formula, space group, method, lattice parameter along the a axis [angstrom], unit cell dimension c [angstrom]
Cr3Fe3GeAs2, "P31m, trigonal", DFT-PBEsol, 5.894, 3.675